First-principles data

formula; space group; case; theory; remark; work function φ [eV]
Sn2InAu4; Pbam; (010) slab, slab thickness = 5.2 Å; PBEsol; -; 4.28
Bi2In3Ca; C2/c; (001) slab, slab thickness = 4.5 Å; r²SCAN; doubtful; 4.28
CrW; Pm-3m; (110) slab, slab thickness = 4.2 Å; PBEsol; -; 4.71
CuRuNb; I4mm; (110) slab, slab thickness = 6.8 Å; PBEsol; -; 4.72
Ti2ZrSe6; C2/m; free-standing 2D crystal, 1 monolayer; rev-vdW-DF2; -; 5.50
Cu3SbTe4; I-42m; (100) slab, slab thickness = 9.0 Å; HISS; -; 5.54
Sn2InNi8; Immm; (001) slab, slab thickness = 10.9 Å; HISS; -; 4.65
RhMnTiHf; -; thin film exposing the (110) face, t ≈ 9 Å, outermost Mn atoms replaced with Co; HISS; -; 4.37
Cu2NiSr; R-3m; (10-10) slab, slab thickness = 5.9 Å; r2SCAN+rVV10; -; 3.51
Zr3Fe2Si4; C2/m; (010) slab, slab thickness = 3.9 Å; r²SCAN; -; 3.66
GaAgMgCa; F-43m; (110) slab, slab thickness = 9.8 Å; r2SCAN+SOC; -; 3.12
Sr2PdIn2; -; (001) film, about 11 Å thick (on the ordered crystal's own axes); PBEsol; -; 3.15
ZnRh3Cr2; P4/mmm; (101) slab, slab thickness = 5.7 Å; r²SCAN; -; 4.19
MoV; Pm-3m; (110) slab, slab thickness = 10.7 Å; HSE06; -; 4.69
TlHg; Pm-3m; (110) slab, slab thickness = 13.3 Å; PBEsol; doubtful; 3.76
Ca3Y; P4/nmm; (001) surface, 21.5 Å film; HSE06; -; 2.84
Co4LaCaP4; P4/mmm; (101) slab, slab thickness = 3.5 Å; r2SCAN+SOC; -; 4.63
SnAg2; -; thin film exposing the (100) face, t ≈ 7 Å, outermost Sn atoms replaced with Zr; HISS; -; 3.51
GaIr2W; P4/mmm; (110) slab, slab thickness = 6.0 Å; r2SCAN+SOC; -; 4.87
ZnCu3; Pm-3m; (111) slab, slab thickness = 4.2 Å; r²SCAN; doubtful; 4.54
Ti3Cu4Ge2; P-62m; (10-10) surface, 21.2 Å film; PBEsol; -; 3.76
WGeAs; C2/m; (010) slab, slab thickness = 9.8 Å; LDA; -; 5.04
HfPtSe2Te2; -; neutral Hf vacancy in a sheet, 36-atom cell; HSE03; doubtful: this k-mesh is coarse for a metal; 5.37
Mo2SiGe3; Cm; (010) surface, 8.2 Å film; HSE06; -; 4.80